[DD-PBE0 on HSE06 geometries] monoclinic hafnium dioxide, Os substituting for Hf (Os_Hf), charge +1, spin 3/2, about C1 symmetry, nucleus: Hf with 7 O at 2.04 to 2.21 Å, 3.19 Å from the atom with the most spin (remark: hardly checked against measurements for such a metal; the isotropic part lacks core polarization): ¹⁷⁷Hf isotropic hyperfine parameter a_iso = 10.6 MHz, axial part (A∥ − A_iso)/2 of the ¹⁷⁷Hf hyperfine tensor = 0.71 MHz